1. SnSi₄C₃Ge₂ (R3m, no. 160), Ge-site As (site 1 of 2), site fraction 1/8: PBE length of lattice vector a 3.503 angstrom, lattice parameter c 44.34 angstrom, average bond length at the dopant site (4 nearest neighbors) 2.344 angstrom, ΔV_atom/V_atom -0.252 %
2. Ag₅O₆I (R3̄c, no. 167), Ag-site Hg (9-fold site), site fraction 1/10: PBEsol length of lattice vector a 5.843 angstrom, lattice parameter c 32.89 angstrom, average bond length at the dopant site (9 nearest neighbors) 2.678 angstrom, ΔV_atom/V_atom 1.490 %
3. AgAl (P2/m), Au substituting for Ag (next to 10 Ag and 2 Al), 1 in 16: PBE length of lattice vector a 5.100 angstrom, b 2.939 angstrom, lattice parameter c 9.239 angstrom, average bond length at the dopant site (12 nearest neighbors) 2.910 angstrom, ΔV_atom/V_atom 0.073 %
4. HfO2, (100) film, about 7 Å thick: PBEsol length of lattice vector a 3.552 angstrom, b 5.131 angstrom, avg. NN distance r_NN 2.009 angstrom, thickness between the outermost atoms 5.670 angstrom
5. TiMo₂ (Fmmm, no. 69): PBEsol length of lattice vector a 3.118 angstrom, b 4.517 angstrom, lattice parameter c 13.12 angstrom
6. B₁₂P₆As₃BiSb₂ (Pm, no. 6): r²SCAN length of lattice vector a 5.878 angstrom, b 6.770 angstrom, lattice parameter c 8.292 angstrom
7. AlB₅As₆ (Pm, no. 6): PBEsol length of lattice vector a 6.076 angstrom, b 3.467 angstrom, lattice parameter c 8.585 angstrom, crystallographic density D_x 4.872 g/cc, avg. NN distance r_NN 2.096 angstrom, average distance from Al to its 4 nearest neighbors 2.327 angstrom
8. Sb₄SeS₅ (P2₁/m, no. 11), Se-site P, site fraction 1/4: PBEsol length of lattice vector a 10.83 angstrom, b 3.841 angstrom, lattice parameter c 11.47 angstrom, average bond length at the dopant site (3 nearest neighbors) 2.594 angstrom, ΔV_atom/V_atom -0.906 %
9. Al₇P₂As₅ (R3m, no. 160): PBE length of lattice vector a 4.007 angstrom, lattice parameter c 68.71 angstrom
10. TiN, Ti-site Nb, site fraction 1/16: PBE length of lattice vector a 4.260 angstrom, average bond length at the dopant site (6 nearest neighbors) 2.173 angstrom, ΔV_atom/V_atom 0.905 %
11. K₂WCl₆ (Fm3̄m, no. 225): PBE length of lattice vector a 9.943 angstrom, crystallographic density D_x 3.208 g/cc, avg. NN distance r_NN 2.633 angstrom, shortest nearest-neighbor distance 2.380 angstrom; vs experimental value: a = 9.88 Å (K2PtCl6 type)
12. Si₃AsP₂, two-dimensional structure: PBEsol (remark: doubtful: the k-mesh, or the interpolation on it, may be too coarse) length of lattice vector a 3.594 angstrom, b 20.47 angstrom
13. WReO₆ (Fm3̄m, no. 225), W-site Ta, site fraction 1/4: r²SCAN length of lattice vector a 7.594 angstrom, average bond length at the dopant site (6 nearest neighbors) 1.953 angstrom, ΔV_atom/V_atom 0.885 %
14. Cu4InGa3O8 (P-3m1): PBEsol length of lattice vector a 3.050 angstrom, lattice parameter c 22.96 angstrom
15. WGe₂SiO₈ (Immm, no. 71), O-site N (next to 2 Ge and 1 W), 6.25% N-doped: PBE length of lattice vector a 5.909 angstrom, b 6.318 angstrom, lattice parameter c 6.385 angstrom, average bond length at the dopant site (3 nearest neighbors) 1.890 angstrom, ΔV_atom/V_atom -0.057 %
16. Al₄Se₃S (P3m1, no. 156), S-site As, site fraction 1/4: PBE+D3(BJ) length of lattice vector a 3.719 angstrom, lattice parameter c 15.82 angstrom, average bond length at the dopant site (3 nearest neighbors) 2.416 angstrom, ΔV_atom/V_atom 0.028 %
17. Cs₃CoF₆ (Fm3̄m, no. 225): PBE (remark: not the ground state) length of lattice vector a 9.583 angstrom, crystallographic density D_x 4.314 g/cc, avg. NN distance r_NN 2.335 angstrom, shortest nearest-neighbor distance 1.954 angstrom
18. TiWRu₂ (P4/mmm, no. 123): PBEsol length of lattice vector a 2.955 angstrom, lattice parameter c 6.558 angstrom, crystallographic density D_x 12.58 g/cc, avg. NN distance r_NN 2.623 angstrom, shortest nearest-neighbor distance 2.589 angstrom
19. MgCdZn₂S₄ (Amm2, no. 38): PBEsol length of lattice vector a 3.907 angstrom, b 7.800 angstrom, lattice parameter c 11.21 angstrom
20. ScN, (110) film, about 10 Å thick: PBEsol length of lattice vector a 3.163 angstrom, b 4.473 angstrom, avg. NN distance r_NN 2.108 angstrom, thickness between the outermost atoms 7.659 angstrom
21. GeSi₇ (P3m1, no. 156): r²SCAN length of lattice vector a 3.853 angstrom, lattice parameter c 12.66 angstrom
22. cubic perovskite BaSnO₃, Ba-site K, site fraction 1/8: PBE length of lattice vector a 4.180 angstrom, average bond length at the dopant site (12 nearest neighbors) 3.012 angstrom, ΔV_atom/V_atom -0.144 %
23. α-Si₃N₄, N-site C (site 4 of 4), site fraction 1/16: PBE length of lattice vector a 7.847 angstrom, lattice parameter c 5.665 angstrom, average bond length at the dopant site (3 nearest neighbors) 1.820 angstrom, ΔV_atom/V_atom 1.054 %
24. zincblende ZnS: PBEsol length of lattice vector a 5.352 angstrom, crystallographic density D_x 4.221 g/cc, avg. NN distance r_NN 2.318 angstrom, average distance from Zn to its 4 nearest neighbors 2.318 angstrom; vs experimental value: a = 5.409 Å (zincblende, pure end member of linear composition fit), density = 4 g/cm³ (sphalerite, 298 K)
25. rocksalt LiH, Li-site Co, site fraction 1/27: PBE length of lattice vector a 4.006 angstrom, average bond length at the dopant site (6 nearest neighbors) 1.791 angstrom, ΔV_atom/V_atom -1.419 %
26. TaW₂MoSe₈ (Pmm2, no. 25): PBE+D3(BJ) length of lattice vector a 3.318 angstrom, b 12.65 angstrom, lattice parameter c 5.752 angstrom
27. SiGe₂N₄ (P2₁/m, no. 11): PBEsol length of lattice vector a 7.879 angstrom, b 3.022 angstrom, lattice parameter c 7.911 angstrom, crystallographic density D_x 4.650 g/cc, avg. NN distance r_NN 1.777 angstrom, β (conventional cell) 119.6 degrees
28. Cd₃MgS₂Se₂ (Cmm2, no. 35), Mg-site Al, site fraction 1/4: r²SCAN length of lattice vector a 8.414 angstrom, b 8.461 angstrom, lattice parameter c 5.958 angstrom, average bond length at the dopant site (4 nearest neighbors) 2.360 angstrom, ΔV_atom/V_atom 0.295 %
29. R8 Si (R3̄, no. 148), As at a substitutional site (site 2 of 2), 3.12% As-doped: PBEsol length of lattice vector a 9.413 angstrom, lattice parameter c 5.606 angstrom, average bond length at the dopant site (4 nearest neighbors) 2.451 angstrom, ΔV_atom/V_atom 0.630 %
30. ThB₆ (Pm3̄m, no. 221), Th-site Zr, site fraction 1/4: r²SCAN length of lattice vector a 4.110 angstrom, average bond length at the dopant site (24 nearest neighbors) 3.080 angstrom, ΔV_atom/V_atom 0.087 %
31. SnSi₂Ge₃ (P3m1, no. 156): r²SCAN length of lattice vector a 4.052 angstrom, lattice parameter c 9.972 angstrom
32. InGa3Se4 (P3m1), Sb substituting for Se (site 3 of 4), 1 in 16: PBE+D3(BJ) length of lattice vector a 3.818 angstrom, lattice parameter c 16.32 angstrom, average bond length at the dopant site (3 nearest neighbors) 2.836 angstrom, ΔV_atom/V_atom 0.817 %